{"formula": "monoclinic hafnia", "sg": "P2_1/c", "case": "complex formed by hydrogen at an interstitial site and fluorine at an interstitial site, total spin moment of 1 μB in the +1 charge state and 0 μB in the 0 charge state", "xc": "r2SCAN", "remark": "such values missed their lab check", "effective phonon energy at charge +1, +1/0 configuration coordinate [meV]": 27, "reorganization energy in charge state 0, from the optimized geometry of charge state +1 [eV]": 1.51, "mean number of phonons emitted (Huang–Rhys factor) on relaxing in charge state 0 from the charge +1 geometry": 42, "effective phonon energy at charge 0, +1/0 configuration coordinate [meV]": 32, "free-to-bound emission linewidth at 0 K (electron capture in charge state +1) [eV]": 0.60}